First-principles data

θ-aluminum oxide (space group C2/m), F$_{\mathrm{O}}$-Ga$_{\mathrm{Al}}$ pair, charge 0, spin 1/2, on the Al site with 4 O at a mean 1.77 Å and the O site with 3 Al at a mean 1.83 Å, about Cs symmetry, nucleus: O with 3 Al at 1.76 to 1.88 Å, 3.19 Å from the atom with the most spin, mean of 2 alike
functional: HSE06
remark: this charge is never the stable one
Fermi contact hyperfine coupling a$_{iso}$ of ¹⁷O: -21.3 MHz
¹⁷O anisotropic hfi parameter (A∥ − a)/2: -2.14 MHz
C$_Q$(¹⁷O): 3.15 MHz
asymmetry parameter of the electric-field-gradient (EFG) tensor: 0.28
integrated spin magnetization in the atom's Voronoi volume: 0.026 electrons
PAW-sphere s spin population of the atom: 0.002 electrons

ferroelectric orthorhombic hafnia, Sc$_{\mathrm{Hf}}$-Si$_{\mathrm{Hf}}$ pair, charge 0, spin 1/2, about C1 symmetry, nucleus: O with 1 Si at 1.77 Å, 1 Sc at 2.57 Å and 1 Hf at 2.65 Å, with the most spin
functional: PBEsol on HSE06 geometries
remark: a lower, rearranged state exists; the electron may be partly the host's own
Fermi contact hyperfine coupling a$_{iso}$ of ¹⁷O: -29.0 MHz
¹⁷O anisotropic hfi parameter (A∥ − a)/2: -96.7 MHz
C$_Q$(¹⁷O): -8.88 MHz
integrated spin magnetization in the atom's Voronoi volume: 0.634 electrons

monoclinic zirconium dioxide, Al$_{\mathrm{Zr}}$-H$_{\mathrm{i}}$ pair, charge +1, spin 1/2, about C1 symmetry, nucleus: O with 1 Al at 1.98 Å and 3 Zr at 2.22 to 2.70 Å, 2.47 Å from the atom with the most spin
functional: r²SCAN on HSE06 geometries
remark: a lower, rearranged state exists; in a test radical the isotropic part was over 25% off the all-electron value
Fermi contact hyperfine coupling a$_{iso}$ of ¹⁷O: -26.7 MHz
¹⁷O anisotropic hfi parameter (A∥ − a)/2: -22.9 MHz